First-principles data

orthorhombic Cd$_2$ZnTe$_2$S in No. 36 by phonons at Γ and the response to a field (r2SCAN+rVV10) => static dielectric constant used in AMSET 10.3, effective phonon energy for polar optical scattering 25 meV
hexagonal AlSe in No. 194, temperature: 600, carriers: electrons, doping: 19 by phonons at Γ and the response to a field (r2SCAN+rVV10) => static dielectric constant used in AMSET 7.6, effective phonon energy for polar optical scattering 43 meV
tetragonal MgZnS$_2$ in No. 122, temperature: 600, bands: hse06, carriers: holes, doping: 19 by phonons at Γ and the response to a field (r2SCAN+rVV10) => static dielectric constant used in AMSET 7.3, effective phonon energy for polar optical scattering 47 meV
hexagonal La$_3$CuGeSe$_7$ in No. 173 by phonons at Γ and the response to a field (r2SCAN+rVV10) => static dielectric constant used in AMSET 15.5, effective phonon energy for polar optical scattering 22 meV
orthorhombic Cs$_2$AgTaTe$_4$ in No. 70 by phonons at Γ and the response to a field (r2SCAN+rVV10) => static dielectric constant used in AMSET 7.3, effective phonon energy for polar optical scattering 9 meV
tetragonal Zn$_5$Te$_4$S in No. 82, temperature: 600, bands: hse06, carriers: electrons, doping: 19 by phonons at Γ and the response to a field (r2SCAN+rVV10) => static dielectric constant used in AMSET 10.2, effective phonon energy for polar optical scattering 29 meV
tetragonal CuMg$_2$InSe$_4$ in No. 121, temperature: 600, bands: hse06, carriers: electrons, doping: 19 by phonons at Γ and the response to a field (r2SCAN+rVV10) => static dielectric constant used in AMSET 8.8, effective phonon energy for polar optical scattering 32 meV
CuHg2AlS4 in I-4 by phonons at Γ and the response to a field (r2SCAN) => static dielectric constant used in AMSET 16.4, effective phonon energy for polar optical scattering 20 meV
tetragonal AgInSnSe$_4$ in No. 82 by phonons at Γ and the response to a field (r2SCAN+rVV10) => static dielectric constant used in AMSET 10.9, effective phonon energy for polar optical scattering 21 meV
orthorhombic K$_2$Mg$_3$SiP$_4$ in No. 72, temperature: 900, bands: hse06, carriers: holes, doping: 19 by phonons at Γ and the response to a field (r2SCAN) => static dielectric constant used in AMSET 12.1, effective phonon energy for polar optical scattering 23 meV
tetragonal AgZn$_2$InSe$_4$ in No. 121, temperature: 900, bands: hse06, carriers: electrons, doping: 19 by phonons at Γ and the response to a field (r2SCAN) => static dielectric constant used in AMSET 10.4, effective phonon energy for polar optical scattering 27 meV
orthorhombic SrSbO$_2$Cl in No. 63 by phonons at Γ and the response to a field (r2SCAN+rVV10) => static dielectric constant used in AMSET 10.8, effective phonon energy for polar optical scattering 42 meV